rev-vdW-DF2 run on the reaction CuCl* + Si(CH3)3* → Cu* + SiCl(CH3)3* on Cu(111) (remark: this method puts whole depositions too far uphill) finished: reaction energy (each species adsorbed separately) = 0.19 eV
optB88-vdW//rev-vdW-DF2 run on the reaction Ti(NH3)CpCl* → Ti(NH3)(Cp)* + Cl* on N/Ti-terminated TiN(100) (remark: this method puts whole depositions too far uphill) finished: reaction energy (each species adsorbed separately) = 0.80 eV
rev-vdW-DF2//r²SCAN+rVV10 run on hydroxylated α-Al2O3(0001) (15.3 bridging OH nm⁻²), reaction O-H* + O-Zr(NEtMe)3* → (O)2Zr(NEtMe)2* + HNEtMe (later ligand exchange; following O-H* + Zr(NEtMe)4 → O-Zr(NEtMe)3* + HNEtMe; the grafted Zr is bonded to one O and two OH of the surface), calculated in a cell of 1.37 square nanometers (remark: not checked against measurements) finished: reaction energy (to the separated products) = 0.64 eV, reaction energy (to the separated products, at the best site found) = 0.13 eV, reaction energy (to the adsorbed products, before desorption) = -0.30 eV, desorption energy of the gaseous product = 0.93 eV
HSE06-D3(BJ)//r²SCAN+rVV10 run on glassy AlOF, ligand transfer F* + Ga(CH3)3 → CH3* + GaF(CH3)2, which hands CH3 to a top Al atom (originally bonded to 4 F and 2 O), simulation cell with a 1.39 nm² cross-section parallel to the surface (remark: not checked against measurements; one site of one small amorphous model; the ligand ends on another atom; the starting site has a lower form) finished: reaction energy (from the most strongly bound state found to the separated products) = 2.36 eV